Calculations on Mg4Rh5In (P4/mmm) with r2SCAN meta-GGA yield a Vzz(In) of -2.65 ×10²¹ V/m², a quadrupole asymmetry parameter for indium of 0.00, an absolute value of eQV_zz/h at the indium nucleus of 49.6 MHz and a highest In NQR frequency of 8.26 MHz. Calculations on HgSiAsH (P3m1) with r2SCAN+rVV10 yield an in-plane (ab) electron effective mass of 0.21 m0 and an electron effective mass along c of 0.41 m0. With r2SCAN shifted to the HSE06 gap, we obtain for K2NiVS4 (Fddd) a calculated energy difference ΔE (absorption onset minus band gap) of 0.09 eV, a photon energy hν at the 10 per micron onset of direct absorption of 2.09 eV, an α_direct at λ = 589 nm of 13 per μm and an ideal PCE at 0.5 μm absorber thickness (direct transitions only) of 18.6 %. Calculations on Ba4As2Se (Fd-3m) with r2SCAN+rVV10 yield a B0 of 28 GPa. With r2SCAN meta-GGA, we obtain for HfCr2Ga4 (I4/mmm) a bulk resistivity times mean free path along the axis where the product is largest of 50.8 ×10⁻¹⁶ Ω m². Calculations on CaSc2PaS6 (R3) with r2SCAN meta-GGA yield a distance to the convex hull of 60 meV per atom, a cohesive energy per atom of 5.53 eV/atom, a density of 3.90 g/cm^3 and an energy of formation including the spin-orbit interaction of -2.108 eV/atom. With r2SCAN+rVV10, we obtain for BaAgPoF (P4/nmm) a distance to the convex hull of 0.0 meV per atom, a cohesive energy per atom of 4.26 eV/atom, a density of 7.67 g/cm^3 and an energy of formation including the spin-orbit interaction of -2.032 eV/atom. With r2SCAN meta-GGA, we obtain for Pd8PtZn2 (C2/m) a palladium 4d occupation number per atom of 9.4, a band center ε_4d − EF of occupied Pd states of -2.59 eV, a platinum 5d occupation number per atom of 9.1, a band center ε_5d − EF of occupied Pt states of -3.05 eV, a zinc 3d occupation number per atom of 10 and a band center ε_3d − EF of occupied Zn states of -6.97 eV. With r2SCAN meta-GGA, we obtain for Hf2TiCu2Zn5 (P4/mbm) a shortest Cu–Zn bond length of 2.44 angstrom, a shortest Hf–Cu bond length of 2.53 angstrom and a shortest Ti–Zn bond length of 2.75 angstrom. With r2SCAN meta-GGA, we obtain for Ag2Ga6Al (P-6m2) a CIELAB lightness L* of 97, an a* of -1, a b* (CIELAB color) of -1 and a CIELAB chroma C* of 1. Calculations on RbTlCuBr6 (P1) with r2SCAN+rVV10 shifted to the HSE06 gap yield a refractive index n at 14° from [100] (λ = 589 nm) of 1.52, a principal refractive index at 589 nm (axis inclined 32° to c) of 2.19 and a refractive index for 589 nm light polarised at an angle of 38° to the b-axis of 2.34. Calculations on SrCu4Sb2 (R-3m) with r2SCAN meta-GGA yield an absorptive part of the interband relative permittivity at 3 eV of 14 and an absorptive part of the interband relative permittivity at 5 eV of 7.8.